Formula, Symmetry, Case, Method, Remark, Result
"(001) surface of monoclinic HfO2, bare and reconstructed", -, "one impact of a neutral 25 eV Ar atom, normally incident, aim offset 0.1 Å from the highest Hf atom, line passing O (at the top) at 1.72 Å and Hf (0.9 Å below the top) at 0.10 Å, slab 0 K, depth origin at the host's highest atom, increasing downward, negative above", r²SCAN molecular dynamics, "one trajectory, not a mean", projectile depth in the 1.2 fs snapshot -3.47 angstrom; projectile depth in the 7.1 fs snapshot -2.82 angstrom; projectile depth in the 13 fs snapshot -2.17 angstrom; projectile depth in the 18.9 fs snapshot -1.53 angstrom; projectile depth in the 26.2 fs snapshot -0.81 angstrom; projectile depth in the 30.2 fs snapshot -0.60 angstrom
Cu, "Fm-3m, No. 225", "brittle cleavage along a (111) sheet of Ag solutes occupying Cu lattice sites, Ag areal density 18.09 nm⁻², i.e. 1 per 2D primitive cell, uncharged cell, interlayer spacing 2.06 Å at the cut", DFT-r2SCAN, -, rigid decohesion energy at an opening of 0.25 Å 0.188 J/m^2; rigid decohesion energy at an opening of 0.45 Å 0.463 J/m^2; rigid decohesion energy at an opening of 0.49 Å 0.521 J/m^2; rigid decohesion energy at an opening of 0.65 Å 0.750 J/m^2; rigid decohesion energy at an opening of 0.9 Å 1.075 J/m^2; rigid decohesion energy at an opening of 1.4 Å 1.552 J/m^2
amorphous In-Ga-Zn oxide (In:Ga:Zn = 3:2:1), -, "In atom (bonded to 5 O at 2.06 to 2.20 Å) (the lower in coupling of 2 such), defect-free, quenched sample 8", r²SCAN with semicore states, "such values missed their lab check, which had only other elements; a learned potential made the glass; the sign means little, as η is near 1", ¹¹⁵In quadrupolar coupling constant C_Q 182 MHz
Ge(111) with a full top-site H termination (one H per top Ge atom) after adsorbing 2.4 HCl per nm², -, surface unit cell of 1.25 nm², HSE06//r²SCAN+rVV10, "a rebuilt layer, which a real surface needn't reach; r2SCAN+rVV10 missed its lab check on level shifts", "shift of the vacuum level from the unmodified surface, relative to the potential deep in the slab 0.78 eV"
InGaZnO4, "P2/m, No. 10", "Re replacing Ga, Ga and Zn ordered in rows, charge +2, spin 1, about Cs symmetry, nucleus: In with 6 O at 2.15 to 2.31 Å, 3.69 Å from the atom with the most spin", DFT-HSE06, the isotropic part lacks core polarization, smallest-magnitude principal component of the indium-115 hyperfine interaction 20.7 MHz; intermediate-magnitude principal value of the ¹¹⁵In hyperfine tensor 21.0 MHz; principal ¹¹⁵In hyperfine coupling constant of largest magnitude 26.7 MHz
ZB GaAs, -, "Be–vacancy complex (Be_Ga–v_As), charge 0, Cs symmetry, local vibrational mode: the 3rd highest of 3", DFT-r2SCAN, -, kinetic energy distribution (KED) fraction for the Be atom in the defect 0.84; proportion of the vibrational mode's kinetic energy carried by an As neighbour 2.21 Å away from the Be of the defect (greatest share of 3 such neighbours) 0.03; fraction of the mode's kinetic energy on an As atom 2.21 Å from the defect's Be (2nd largest fraction among 3 such atoms) 0.03; proportion of the vibrational mode's kinetic energy carried by an As neighbour 2.21 Å away from the Be of the defect (3rd greatest share of 3 such neighbours) 0.03; displacement angle θ relative to ⟨111⟩ (defect Be) 0 degrees
gaseous Fe(OH)(Me-amd), -, "name: (N,N'-dimethylacetamidinato)(hydroxo)iron", G0W0@ωB97X-D3(BJ)//ωB97X-D3(BJ), not checked against measurements, "IE of occupied level 1, numbered from the top with degenerate levels merged 7.7 eV; IE of occupied level 2, numbered from the top with degenerate levels merged 8.0 eV; IE of occupied level 3, numbered from the top with degenerate levels merged 8.0 eV; IE of occupied level 4, numbered from the top with degenerate levels merged 9.1 eV; IE of occupied level 5, numbered from the top with degenerate levels merged 9.7 eV; IE of occupied level 6, numbered from the top with degenerate levels merged 10.1 eV"
HfZrO4, Pc, "W on Hf's site next to a vacancy of O, polar orthorhombic phase, Hf and Zr in alternate (001) planes, charge -1, spin 1/2, on the O site with 1 Hf and 2 Zr at a mean 2.11 Å, about C1 symmetry, nucleus: Zr with 6 O at 2.02 to 2.27 Å, 3.1 Å from the atom with the most spin", PBEsol on HSE06 geometries, "not checked against measurements; this charge is never the stable one; the ground state is unsure; the sign means little, as η is near 1", ⁹¹Zr nuclear quadrupole coupling constant (NQCC) -23.9 MHz